Computed values

1. corundum-type Rh2O3, (0001) face, film thickness 7.0 Å: revPBE calculated minimum direct energy gap 0.373 eV; vs experiment: bulk Rh2O3 (III, Pbca): band gap = 1.2 eV
2. zinc-blende CdTe [F-43m], (110) surface, 9.4 Å film: LAK calculated minimum direct energy gap 1.816 eV; vs experiment: bulk CdTe (F-43m): band gap = 1.47 eV (direct)